Calculated properties

compound	case	theory	remark	result
Si(001)-(2×1):Cl surface, apart from the reacting sites	reaction GeH3C4H9(g) → GeH2C4H9* + H* (dissociative adsorption) at the two atoms of one dimer (bare Si and bare Si), 2.36 nm² slab cell	rev-vdW-DF2//r2SCAN+rVV10	r2SCAN+rVV10 missed its lab check on barriers	activation energy from the adsorbed state 0.30 eV; apparent barrier referenced to separated reactants -0.73 eV; activation energy of the reverse reaction 1.48 eV; Ea,overall (largest energy increase from any state to a later one) 0.30 eV
α-quartz SiO2(0001) with 9.7 geminal silanols per nm²	etch step (*O)2SiF(OH) + H2O(g) → (*O)SiF(OH)2 + *OH (H2O breaking the Si-O back bond), 1.44 nm² cell	RPBE//r2SCAN+rVV10	r2SCAN+rVV10 missed its lab check on barriers; a higher saddle may lie on the way	activation energy from the adsorbed state 1.84 eV; energy of the TS referenced to the separated reactants 1.63 eV; activation energy of the reverse reaction 1.14 eV